Task: estimate the DFT (r2SCAN) result for the L12 Pd3Ti(2 2 1) surface (Pm-3m).
Answer: surface energy σ 1.9 J/m^2

Q: What does DFT (r2SCAN) give for the SnHf3O8(-1 1 1) surface (P1)?
A: The surface energy σ is 1.4 J/m^2.